VCoAl2 [P4/mmm], (103) surface | r²SCAN | specific surface energy: 2.19 J m⁻²
trigonal LiCuMnSe<sub>2</sub> (lithium copper manganese selenide) [No. 156], (01-11) face | r²SCAN (remark: may be polar) | specific surface energy: 0.39 J m⁻²
trigonal ZrNb<sub>3</sub>Mn<sub>6</sub>Si<sub>2</sub> (zirconium niobium manganese silicide) [No. 156], (01-12) face | r²SCAN | specific surface energy: 2.35 J m⁻²
hcp Fe, (0001) face | r²SCAN | specific surface energy: 2.32 J m⁻²; vs measured: Fe (Im-3m): mean surface energy 2 J/m²
monoclinic BiSb (bismuth antimonide) [No. 12], (401) face | r2SCAN+D4 | specific surface energy: 0.36 J m⁻²
trigonal MgZnSnSb<sub>2</sub>Te [No. 156], (10-10) face | r2SCAN+rVV10 | specific surface energy: 0.58 J m⁻²
rhombohedral Mg<sub>9</sub>Nb<sub>7</sub>O<sub>24</sub> (magnesium niobium oxide) [No. 146], (10-11) face | r²SCAN | specific surface energy: 1.27 J m⁻²
hexagonal Sc<sub>2</sub>BiTe (scandium bismuth telluride) [No. 194], (10-11) face | r²SCAN | specific surface energy: 0.72 J m⁻²
Mn3IrAl [P212121], (110) surface | r²SCAN | specific surface energy: 1.96 J m⁻²
spinel MgSc2Se4 [Fd-3m], (311) surface | r²SCAN | specific surface energy: 0.67 J m⁻²
tetragonal Co<sub>2</sub>(CN<sub>2</sub>)N [No. 115], (101) face | r²SCAN | specific surface energy: 0.92 J m⁻²
columbite TiO<sub>2</sub>, (120) face | r²SCAN | specific surface energy: 1.17 J m⁻²; vs measured: TiO2 (rutile, P42/mnm): mean surface energy 2.2 J/m² (anhydrous surface)
Li3GeS2 [R-3m], (0001) surface | r²SCAN | specific surface energy: 0.16 J m⁻²
monoclinic MgSi (magnesium silicide) [No. 11], (10-2) face | r²SCAN | specific surface energy: 0.82 J m⁻²
tetragonal AgCu<sub>2</sub>AsS<sub>4</sub> [No. 82], (121) face | r2SCAN+rVV10 (remark: may be polar) | specific surface energy: 0.50 J m⁻²
orthorhombic MnSbO(BO<sub>3</sub>) [No. 62], (101) face | r2SCAN+U | specific surface energy: 0.47 J m⁻²
triclinic VAsO<sub>5</sub> [No. 1], (011) face | r²SCAN (remark: perhaps lowered by a distortion) | specific surface energy: 0.37 J m⁻²
monoclinic Li<sub>2</sub>RuVO<sub>6</sub> (lithium ruthenium vanadium oxide) [No. 7], (010) face | r²SCAN | specific surface energy: 1.01 J m⁻²
cubic Zn<sub>2</sub>Co<sub>3</sub>MoS<sub>8</sub> (zinc cobalt molybdenum sulfide) [No. 215], (210) face, treated as non-magnetic | r²SCAN (remark: may be polar) | specific surface energy: 1.10 J m⁻²
orthorhombic Li<sub>2</sub>NiO<sub>2</sub> (lithium nickel oxide) [No. 36], (131) face | r2SCAN+U | specific surface energy: 1.08 J m⁻²
orthorhombic intermetallic Ni<sub>9</sub>Sn [No. 65], (110) face | r²SCAN | specific surface energy: 2.16 J m⁻²
monoclinic AgFe<sub>4</sub>F<sub>14</sub> (silver iron fluoride) [No. 11], (100) face | r2SCAN+U (remark: may be polar) | specific surface energy: 0.96 J m⁻²
tetragonal CrSi<sub>2</sub> (chromium silicide) [No. 139], (101) face, treated as non-magnetic | r²SCAN | specific surface energy: 2.47 J m⁻²
Al2Ge2TeSe [R3m], (11-20) surface | r2SCAN+rVV10 | specific surface energy: 0.86 J m⁻²